DFT results

r2SCAN+rVV10 predicts that BaCa2Ru2O7 in P4_2/mnm has a bulk modulus B0 of 168 GPa.
DFT-r2SCAN predicts that CaY4AgAlBi in Ima2 has a bulk modulus B0 of 54 GPa.
DFT-r2SCAN gives Li7Pt2Ag9Sn6 in P3m1 a bulk modulus B0 of 72 GPa.
DFT-PBEsol predicts that Ba3GeO in Cmcm has a bulk modulus B0 of 37 GPa.
DFT-r2SCAN gives β-NbO(PO4) in P2_1/c a bulk modulus B0 of 56 GPa.
DFT-r2SCAN predicts that Ca3Au2Ga9 in Immm has a bulk modulus B0 of 68 GPa.
DFT-r2SCAN gives YOs3Be2Al6 in P6/mmm a bulk modulus B0 of 159 GPa.
DFT-r2SCAN gives InGa3Se5 in P1 a bulk modulus B0 of 21 GPa.